DFT results

Measurements on As2O3 (phase not stated) find a band gap of 4.0 eV.
Q: What does HSE06 give for arsenic(III) oxide (As2O3) [Fdd2, #43]?
A: The computed E_gap is 4.6 eV.